We ran RPBE on asymmetric Σ3 (22$\bar{1}$)/(001) tilt boundary about [1$\bar{1}$0] in face-centred cubic aluminum (remark: not checked against measurements) and found that its separation work is 1.38 J/m².
We ran RPBE + dilute-defect thermodynamics on LuSi (Cmcm) (Lu excess of 0.2 at.%) (remark: the same calculation in r2SCAN missed its lab check on diffusion in compounds) and found that its Q$_{eff}$ for Lu vacancy-mediated diffusion, ∥ b, 300 °C (E$_f$ + E$_m$) is 6.19 eV, its apparent activation energy for b-axis diffusion at 300 °C, Lu interstitial mechanism, formation plus migration is 6.40 eV and its apparent activation energy for b-axis diffusion at 300 °C, Si interstitial mechanism, formation plus migration is 6.09 eV.
When the reaction SiHCl3(g) → SiCl3* + H* (dissociative adsorption; SiCl3 goes to the Si atom and H to the C atom) at two bonded surface atoms (bare Si and bare C) on 4H-SiC(11$\bar{2}$0) that is otherwise covered with H (in-plane supercell area 1.07 nm²) is calculated with r²SCAN+rVV10 (remark: not checked against measurements), the adsorption energy before reaction (negative if bound) is -0.51 eV and the energy of reaction, from isolated reactants to product is -2.94 eV.
We ran rev-vdW-DF2//r²SCAN+rVV10 on the etch step (*Ge)(*Si)(*SiF)SiF + HF(g) → (*Ge)(*SiF)SiF2 + *SiH (HF breaking the Si-Si back bond; Ge in place of one of the site's Si neighbours) on Si(100)-(2×1), with one F on each dimer atom (1.18 nm² cell) (remark: not checked against measurements) and found that its reactant adsorption energy (negative if bound) is -0.36 eV and its ΔE$_{rxn}$ from isolated reactants to product is -0.70 eV.
We ran LDA on calcium-doped HfO$_2$ in the polar Pca2_1 phase, Ca on 6.25% of cation sites with compensating V_O on 3.12% of O sites (film orientation (111), -2% biaxial strain, Hf$_{30}$Ca$_2$O$_{62}$ simulation cell, one quasi-random structure) (remark: not checked against measurements) and found that its ⟨ε^S⟩, static relative permittivity is 20.2, its static dielectric constant normal to the film at fixed strain is 21.8, its ε$_∞$ (mean) is 5.04, its static relative permittivity ε$_r$ along the long axis a at constant strain is 18.0, its b-axis static k value at fixed strain is 20.7 and its ε$_c$ at fixed strain (static, polar axis) is 21.9.
When the gas-phase EI fragmentation pathway Ni(CO)(PH$_3$) + e⁻ → [Ni(PH$_3$)]⁺ + CO + 2e⁻ is calculated with ωB97M-V//ωB97X-D3(BJ) (remark: not checked against measurements; unsure, as CCSD(T) disagrees), the thermochemical threshold E$_{th}$(0 K) is 7.87 eV.
We ran GGA-PBEsol on polar orthorhombic Hf$_{0.5}$Zr$_{0.5}$O$_2$ (No. 29) with 6.25% of the anions replaced by N and 3.12% of the O sites vacant to balance charge (zero external stress, one special quasi-random Hf$_{16}$Zr$_{16}$O$_{58}$N$_4$ cell, domain-wall-free switching with interchange of the spacer and polar layers) (remark: not checked against measurements) and found that its energy barrier for polarization reversal is 46.4 meV per formula unit, its energy offset of the reversed-polarization state from the starting state, without dopant migration is 39.8 meV per formula unit and its spontaneous polarization P$_s$ (half the switched charge along c) is 46.5 μC/cm2.
We ran r²SCAN+rVV10//rev-vdW-DF2 on CH adsorbed on Si-terminated TaSi2(10-12) (remark: the same calculation in rev-vdW-DF2 missed its lab check) and found that its formation energy referenced to gas-phase CH$_4$ and H$_2$ is 0.77 eV.
When a 5-layer stack of BN in Ab Ca Ac Ba Ab stacking (sites lettered from the bottom, anions in capitals) is calculated with optB86b-vdW (remark: not checked against measurements), the lattice const. (fixed to the 1L value) is 2.510 Å, the interlayer adhesion energy per interface is 25.45 meV Å⁻², the change in electrostatic potential from the bottom vacuum to the top vacuum is -290.8 mV and the out-of-plane polarization P_2D (positive upward) is -2.575 pC/m.
We ran GGA-PBEsol on the band of the rock of CH3 bonded to N (mixed with the rock of CH3 bonded to C; the 2nd highest in wavenumber of 3 such; 5 modes per cell) at the reacting site after the step N-H* + Hf(NEtMe)4 → N-Hf(NEtMe)3* + HNEtMe on AlN(10$\bar{1}$0) slab with a single H adsorbed on every top-layer N and a single NH$_2$ on every top-layer Al (0.9 nm² per periodic cell) (remark: the product may have lower forms) and found that its harmonic freq. (intensity-weighted avg.) is 1110 cm⁻¹.
When the etch step *MoOF2 + *F → MoOF3(g) (the Mo is an adatom, and takes F from the terrace) on Mo(110) with its terrace covered by 8.0 F per nm² (1.12 nm² slab cell) is calculated with r²SCAN+rVV10 (remark: not checked against measurements; the open-shell product is less sure), the overall energy barrier, desorption included (largest energy rise from any state to any later state) is 4.23 eV.
We ran GGA-PBEsol on the Σ21 (4-21)[11-2] symmetric tilt grain boundary in bcc Ta (remark: not checked against measurements) and found that its separation work is 4.34 J/m².
When the anatase polymorph of TiO$_2$ with 2 O-site vacancies and substitution of 4 Ti by Al per 8 formula units (space group P1, fully optimized lattice, most stable atomic arrangement found, axes referred to ideal anatase with a ≤ b) is calculated with r²SCAN+rVV10 (remark: not checked against measurements; the anatase cell is probably only metastable; the anatase cell is partly reconstructed), the lattice constant a is 3.364 Å, the b is 3.694 Å, the cell length c is 10.268 Å, the volume per f.u. is 30.55 Å³ and the maximum angular distortion of the unit cell from 90° is 16.7 degrees.
We ran rev-vdW-DF2 on substitutional In at a lattice site 4.0 Å below the ferromagnetic Ni(111) surface (remark: this method missed its lab check on pure metals) and found that its substitution energy of In for Ni (In referenced to gas-phase InH$_3$ minus 3/2 H$_2$, Ni to ferromagnetic bulk Ni) is -1.72 eV.
We ran r²SCAN on an In atom (bonded to 5 O; 3.45 Å from the defect) at an O vacancy holding one H (charge -1; as H on metal; the missing O was bonded to 1 In and 2 Ga; nearest metals Ga at 1.9 Å, Ga at 2.0 Å, In at 2.2 Å, In at 3.1 Å and Ga at 3.2 Å) in amorphous In-Ga mixed oxide with a molar In-to-Ga ratio of 1:1 (remark: such values missed their lab check, which had only other elements; a learned potential made the glass; it may ionize in a larger cell; metals trap two of the electrons, and in HSE06 such forms are almost never as stable as charge +1) and found that its ¹¹⁵In NQCC (C_Q) is -255 MHz and its asymmetry parameter η of the electric field gradient tensor is 0.36.
When a Zn atom (bonded to 4 O; 3.97 Å from the defect) at interstitial H (charge -1; as a hydroxyl; nearest metals Ga at 2.5 Å, Zn at 2.5 Å, Ga at 2.9 Å, Zn at 2.9 Å and Zn at 3.2 Å) in InGaZnO$_4$ (amorphous, low density, 4.75 g/cm³) is calculated with r²SCAN (remark: not checked against measurements; a learned potential made the glass; metals trap two of the electrons, and in HSE06 such forms are almost never as stable as charge +1; includes a lasting rearrangement of the glass; without the cell's charged background, about 0.2 eV higher per unit of positive charge; with the core hole its sign may differ), the initial-state Zn 1s binding energy relative to the average for zinc in the defect-free film is -0.39 eV and the initial-state ΔBE(Zn 1s) vs. the same atom without the defect is -0.09 eV.
When the gas-phase reaction HfCl3(NHiPr) → HfCl3 + NHiPr is calculated with a collision-limit estimate on r²SCAN-D4//PBE0-D3(BJ) (remark: not checked against measurements), the common logarithm of an upper bound on the high-pressure-limit rate constant in s⁻¹ at 200 °C is -25.8, the common logarithm of an upper bound on the high-pressure-limit rate constant in s⁻¹ at 300 °C is -17.8 and the common logarithm of an upper bound on the high-pressure-limit rate constant in s⁻¹ at 400 °C is -12.2.
We ran harmonic transition-state theory on r²SCAN+rVV10//rev-vdW-DF2 on the reaction CH3N(CH3)CH2C(CH3)(O)O* → CH3N(CH3)CH2C(CH3)O* + O* on Cu(111) (remark: the same calculation in rev-vdW-DF2 missed its lab check on barriers) and found that its base-10 logarithm of the forward reaction rate constant in s⁻¹ at 200 °C is 9.5, its base-10 logarithm of the forward reaction rate constant in s⁻¹ at 300 °C is 10.2 and its base-10 logarithm of the forward reaction rate constant in s⁻¹ at 400 °C is 10.6.
When the etch step (*CH2)(*O)2SiF + HCl(g) → (*O)2SiClF + *CH3 (HCl breaking the Si-C back bond; CH2 in place of one of the site's O neighbours) on α-cristobalite SiO2(101) with 4.9 single silanols per nm² (1.63 nm² cell) is calculated with rev-vdW-DF2//r²SCAN+rVV10 (remark: not checked against measurements), the adsorption energy before reaction (negative if bound) is -0.45 eV and the reaction energy referenced to the separated reactants is 0.40 eV.
We ran RPBE on r²SCAN+rVV10 geometries on a short-circuited TaC(111)/Al$_{0.75}$Sc$_{0.25}$N(0001)/TaC(111) capacitor with a wurtzite film and C-terminated electrodes (film thickness 8 cation planes, less abundant cation ordered in zigzag chains, rock-salt-structured TaC strained in-plane to match the film, atomically sharp interfaces, single-domain state) (remark: the same calculation in HSE06 missed its lab check) and found that its n-type Schottky barrier with polarisation pointing away from the interface is 1.90 eV, its Schottky barrier for electrons Φ$_{Bn}$ (P toward the contact) is 2.60 eV, its E$_F$ − E$_V$ at the interface that the polarisation points away from is 1.94 eV and its hole barrier height for polarization directed toward the interface is 1.23 eV.
When solid Ti(C5Me5)2(OtBu) (molecular solid, P21/c, 4 f.u. per primitive cell) is calculated with r²SCAN-D4//rev-vdW-DF2 (remark: the same calculation in rev-vdW-DF2 missed its lab check on differences between like compounds), the ΔE$_{sub}$ (static, no vibrations) is 108.5 kJ/mol, the sublimation enthalpy at 298 K, estimated as the static lattice energy magnitude minus 2RT is 103.6 kJ/mol and the static sublimation energy (D4 dispersion term only) is 80.0 kJ/mol.
When a parallel bilayer of WSe2 midway between AbA BcB and AbA CaC stacking (under a vertical pressure of 1 GPa, sites lettered from the bottom, anions in capitals) is calculated with r²SCAN+rVV10 (remark: not checked against measurements), the enthalpy relative to AbA BcB stacking is 20.39 meV per unit cell and the van der Waals gap (distance between facing atomic planes) is 3.255 Å.
We ran r²SCAN molecular dynamics on one impact of a neutral 25 eV H atom on monolayer of MoS2 (incident along the normal, on a line that passes 1.44 Å from S at the top and 1.89 Å from S at the top, slab at 0 K, depths below the host's highest atom, negative above it) (remark: one trajectory, not a mean) and found that its PE gain (t = 54.7 fs) is 0.01 eV.
When single hydrogen atom at an oxygen vacancy site in amorphous In-Ga-Zn oxide, cation ratio In:Ga:Zn = 1:2:1 (charge: +1, H–Ga bond: 1.61 Å, H–In bond: 2.02 Å, nearest O to H: 2.67 Å) is calculated with r²SCAN (remark: a learned potential made the glass; this method's wavenumbers just missed their lab check), the top harmonic frequency among the H vibrations is 1742 cm⁻¹ and the Bader charge of H is -0.47 e.